According to PBEsol ΔSCF on HSE06 geometries, an O atom (bonded to 1 P at 1.63 Å and 1 Si at 1.65 Å with an angle of 153°; bonded to the added P; at the Si/SiO2 interface at the channel's lower face) at a Si dangling bond (backed by two Si and one O) with P in place of the Si (charge 0; 0.4 Å into the Si from the Si/SiO2 interface at the channel's lower face) in a stack of HfO2/SiO2 gate stack on Si(001) (remark: atoms' shifts narrowly missed their lab check; one small model of the interface) has an EB(O 1s, with defect) − EB(O 1s, same atom without defect) of 0.19 eV, an initial-state part of the defect-induced O 1s BE shift (same atom, with vs. without the defect) of 0.41 eV and a core-hole screening contribution to the O 1s shift with respect to the same atom in the absence of the defect of -0.22 eV.
At the HSE06 ΔSCF on r2SCAN geometries level, an Y–Al defect pair (Y_Ge–Al_Ge) in α-quartz GeO2 (P3121) (charge 0, atom: O with 1 O at 1.50 Å, 1 Al at 1.87 Å and 1 Y at 2.26 Å, bonded to the defect's own O) (remark: such values missed their lab check) shows an O 1s core-level shift relative to the perfect crystal of 1.26 eV.
According to r2SCAN ΔSCF on r2SCAN+rVV10 geometries, an O atom (in ClOS; bonded to S, and to Zr of the surface) of reacted SOCl2 (split into ClOS (on O and Zr) and Cl (on Zr)) on pristine monoclinic ZrO2(-111) (adsorbate coverage of 0.75 per nm²) (remark: not checked against measurements; other products may be lower) has a ΔBE(O 1s) vs. O bonded to S in SOCl2(g) of -1.55 eV, an O 1s CLS in the initial-state approximation, relative to O bonded to S in isolated SOCl2 molecules of 0.06 eV and a final-state effect on the O 1s core-electron binding energy shift from O bonded to S in gaseous SOCl2 of -1.61 eV.
At the r2SCAN ΔSCF on r2SCAN+rVV10 geometries level, an O atom (bonded to C, and to 2 Mo of the surface; one of 2 alike) of intact adsorbed Co(CO)3(NO) on bare Mo(110) surface (adsorbate coverage of 0.89 per nm²) (remark: not checked against measurements) shows an O 1s BE shift (after adding the work function of the surface without adsorbates, reference: O attached to C in Co(CO)3(NO) vapor) of -4.14 eV, an O 1s BE shift, initial-state part (adsorbate-free surface WF added, reference: O bonded to C in gas-phase Co(CO)3(NO)) of -0.74 eV and an electronic relaxation part of the work-function-corrected oxygen 1s XPS shift vs. O attached to C in Co(CO)3(NO) vapour (Φ of the adsorbate-free surface added) of -3.40 eV.